Task: estimate the TASK result for Ge on Si's site near the interface of SiO2 on Si0.75Ge0.25(001) strained to Si (at a depth of 3.3 Å in amorphous SiO$_2$ from interface 2, 4-fold coordinated by O) (remark: one site in one model; shallow levels aren't counted).
Answer: stable charge state q for E$_F$ anywhere in the Si$_{0.75}$Ge$_{0.25}$ band gap 0.00 e